Calculated properties

interstitial H in amorphous In-Y oxide (In:Y = 5:1), mean over sites by DD-PBE0 (remark: a learned potential made the glass; not checked against measurements; leaves out levels buried in the valence band, so may be too shallow; some of its traps are shallow in r2SCAN, and may ionise in a larger cell) => KS defect level (filled) relative to CBM, q = -1, hydroxyl configuration beside two trapped electrons -1.37 eV
amorphous oxide with a metal composition of In:Ga:Zn = 5:1:3, In atom (bonded to 5 O; 2.81 Å from the defect) at interstitial H (charge -1; as a hydroxyl; nearest metals Zn at 2.5 Å, Zn at 2.8 Å, In at 2.8 Å, In at 2.8 Å and Zn at 2.8 Å) by r2SCAN (remark: not checked against measurements; a learned potential made the glass; it may ionize in a larger cell; metals trap two of the electrons, and in HSE06 such forms are almost never as stable as charge +1; includes a lasting rearrangement of the glass; without the cell's charged background, about 0.2 eV higher per unit of positive charge; with the core hole its sign may differ) => In 1s binding energy shift in the initial-state approximation, relative to the In mean in the pristine film 0.04 eV, initial-state In 1s core-level shift (CLS) from the same atom's binding energy in the pristine structure 0.27 eV
Cl-terminated Si0.5Ge0.5(100)-(2×1) (one Cl per dimer atom), C atom (in C2H4; bonded to 2 H and C, and to Si of the surface) of reacted C2H4 (inserted into a surface Ge-Si bond), 0.82 nm⁻² coverage by r2SCAN ΔSCF on r2SCAN+rVV10 geometries (remark: one random arrangement of the alloy; other products may be lower) => EB(C 1s) (adsorbate-free surface E_vac = 0, calibrated to one experimental line) 289.66 eV
a-SiO2/a-InGaZnO4 stack, O vacancy with added Cl (charge +1; 1.5 Å into the amorphous InGaZnO4 from the interface; nearest its centre are Cl at 0.0 Å, In at 2.6 Å and In at 2.6 Å) in a stack by PBEsol on HSE06 geometries (remark: atoms' shifts narrowly missed their lab check; one small model of the interface) => defect-induced In 3d core-level binding energy shift (initial-state approximation, single atom at 2.6 Å from the defect centre, lower-valued of 2 groups there) 0.77 eV, defect-induced In 3d core-level binding energy shift (initial-state approximation, single atom at 2.6 Å from the defect centre, higher-valued of 2 groups there) 0.84 eV, defect-induced initial-state In 3d CLS of a single atom at 2.7 Å from the centre of the defect 0.44 eV, defect-induced initial-state O 1s CLS of a single atom at 2.8 Å from the centre of the defect 0.80 eV, defect-induced initial-state Zn 2p CLS of a single atom at 2.9 Å from the centre of the defect 0.23 eV, defect-induced O 1s core-level binding energy shift (initial-state approximation, single atom at 3.0 Å from the defect centre, lower-valued of 2 groups there) 0.26 eV
surface step CHCHCCHO* + O* → CHCHCCO* + OH* on the (100) face of iridium by harmonic transition-state theory on rev-vdW-DF2 (remark: this method missed its lab check on barriers) => log10 of the forward reaction rate per site in s⁻¹ at unit coverages and 200 °C -0.1, log10 of the forward reaction rate per site in s⁻¹ at unit coverages and 300 °C 2.4, log10 of the forward reaction rate per site in s⁻¹ at unit coverages and 400 °C 4.2, log10 of the reverse rate constant in s⁻¹ at 300 °C, per site at unit coverages 1.8
interstitial Si near the interface of SiO2 on Si(001) (model 3), 2.3 Å into the amorphous SiO2 from interface 1, bonded to 2 O + 2 Si at charge +2, bonded to 3 Si at charge -2 by HSE06 (remark: one site in one model; the defect moves or rebonds away from this site; its depth differs with its charge; this method missed its lab check) => one third of the trace of the 29Si hyperfine tensor A, atom with the most spin, charge state +1 -332.0 MHz
an extra La atom in amorphous SiOₓ with x = 1.75, charge +1, mean over cells by r2SCAN (remark: the glass is a bond-switching model) => total magnetization at the starting point of the migration path 0.0 μ_B, dNN(La) in the initial state of migration 2.13 Å, network deformation energy of the glass in the initial configuration of the diffusion hop 8.68 eV
initially bare Rh(111), after adsorbing 5.4 S per nm², reaction S(g) → S(surface), 0.75 nm² cell by RPBE//r2SCAN+rVV10 (remark: r2SCAN+rVV10 missed its lab check; r2SCAN+rVV10's magnetism here may be an artefact) => mean energy change of the reaction on going from zero to this coverage -4.80 eV
α-cristobalite SiO2(101) slab with a surface concentration of 4.9 F atoms per nm², ligand transfer F* + B(OCH3)3 → OCH3* + BF(OCH3)2, which hands OCH3 to a top Si atom (originally bonded to 3 O and 1 F), 1.63 nm² supercell by ωB97M-V//r2SCAN+rVV10 with a CCSD(T) cluster correction (remark: not checked against measurements) => reactant adsorption energy before reaction (negative means binding) -0.41 eV, reaction energy from the separated reactants to the separated products 0.11 eV, reaction energy to the adsorbed products, referenced to the separated reactants, excluding desorption -0.33 eV, desorption energy of the gaseous reaction product 0.44 eV
decomposition of adsorbed SiH(CH3)3 to adsorbed SiH(CH3)2 and adsorbed CH3 on Mo(110) with 10.7 preadsorbed Si atoms per nm², supercell area of 1.12 nm² by harmonic transition-state theory on RPBE//rev-vdW-DF2 (remark: may be too fast, as any rise to the separated fragments isn't counted) => log10 of the reactive sticking coefficient at 300 °C -19.5
amorphous indium-gallium oxide (2:1 In:Ga), In atom (with a share of the trapped electrons; neighbours O at 2.17, 2.23, 2.31 and 2.34 Å; nearest metal Ga at 2.76 Å; 1.94 Å from the defect) at an O vacancy holding one H (charge -1; as H on metal; the missing O was bonded to 1 In and 2 Ga; nearest metals Ga at 1.7 Å, Ga at 1.9 Å, In at 1.9 Å, In at 3.2 Å and In at 3.3 Å) by r2SCAN (remark: not checked against measurements; a learned potential made the glass; it may ionize in a larger cell; metals trap two of the electrons, and in HSE06 such forms are almost never as stable as charge +1; without the cell's charged background, about 0.2 eV higher per unit of positive charge; with the core hole its sign may differ) => In 1s binding energy shift in the initial-state approximation, relative to the In mean in the pristine film 0.36 eV, initial-state In 1s core-level shift (CLS) from the same atom's binding energy in the pristine structure 0.00 eV
one Ga atom filling a single Ni vacancy 3.3 Å beneath the Ni/Si-terminated (010) facet of NiSi, b < a < c setting by r2SCAN+rVV10 on rescaled rev-vdW-DF2 geometries (remark: the same calculation in rev-vdW-DF2 missed its lab check on pure metals) => Ga_Ni defect formation energy with chemical potentials from gas-phase GaH3 minus 3/2 H2 for Ga and the ferromagnetic elemental solid for Ni 0.88 eV, E_segr from a like site at 5.0 Å depth to this site (negative if exothermic) -0.10 eV
5-layer MoSe2 (AbA/CaC/BcB/CaC/AbA stacking), stacking written from the bottom layer up, anion sites capitalized by rev-vdW-DF2 (remark: not checked against measurements) => a (constrained to the monolayer lattice constant aML) 3.294 Å, out-of-plane potential difference (top minus bottom, in vacuum) 0.0 mV, out-of-plane 2D polarisation (positive upwards) 0.000 pC/m
amorphous InGaZnO4 quenched at 3 K/ps, H atom (neighbours Ga at 1.61 Å (which has 3 O), In at 2.02 Å (4 O); nearest O at 2.40 and 2.51 Å) at an O vacancy with one H 4.1 Å away (charge 0; as H on metal; the missing O was bonded to 1 In, 1 Ga and 1 Zn; the metals nearest to the vacant site are In at 2.2 Å, Zn at 2.3 Å, In at 2.5 Å, Zn at 2.5 Å and Zn at 3.2 Å) by HSE06 on r2SCAN geometries (remark: not checked against measurements; a learned potential made the glass; the structure isn't a minimum in HSE06; it may ionize in a larger cell; this form is never the stable one in HSE06) => isotropic ¹H HFCC 12.7 MHz, principal value of A(¹H) with the smallest magnitude 11.4 MHz, ¹H A-tensor principal value (middle by absolute value) 11.9 MHz, ¹H hyperfine interaction along the principal axis of strongest coupling 14.6 MHz
amorphous oxide with a metal composition of In:Ga:Zn = 4:1:1, O atom (of a hydroxyl; neighbours Zn at 2.06 Å (which has 4 O), Zn at 2.15 Å (4 O), In at 2.25 Å (6 O); H at 0.973 Å; 0.97 Å from the defect) at interstitial H (charge +1; as a hydroxyl; nearest metals Zn at 2.4 Å, Zn at 2.5 Å, In at 2.6 Å, Ga at 2.6 Å and Ga at 2.8 Å) by HSE06 on r2SCAN geometries (remark: such values missed their lab check; a learned potential made the glass) => C_Q (e²qQ/h) of ¹⁷O -5.62 MHz, quadrupolar asymmetry parameter ηQ 0.08
baddeleyite (ZrO2), substitutional niobium impurity at the zirconium site paired with a hydrogen interstitial, charge +1, spin 1/2, about C1 symmetry, nucleus: Zr with 7 O at 2.05 to 2.28 Å, 3.43 Å from the atom with the most spin by DD-PBE0 on HSE06 geometries (remark: hardly checked against measurements for such a metal; the isotropic part lacks core polarization) => anisotropic component (A∥ − A_iso)/2 of the ⁹¹Zr hyperfine tensor -0.38 MHz